Computed values

## diamond-cubic Ge, Fe interstitial, at the measured lattice, charge +1, spin 3/2, about C3v symmetry, nucleus: Ge with 4 Ge at 2.45 to 2.52 Å and 1 Fe at 2.52 Å, 2.52 Å from the atom with the most spin, mean of 3 alike
DD-PBE0 on HSE06 geometries results
remark: the isotropic part lacks core polarization
isotropic ⁷³Ge hyperfine coupling a: -0.23 MHz
axial ⁷³Ge hyperfine coupling b (A∥ = a + 2b): 0.59 MHz